{"compound": "VZn3", "space_group": "P4/mmm", "method": "r2SCAN", "shear modulus [GPa]": 70.0, "Young modulus [GPa]": 172, "Poisson's ratio (μ)": 0.23, "crystal density [g cm⁻³]": 7.38, "inverse volume compressibility [GPa]": 103, "universal anisotropic index": 0.82}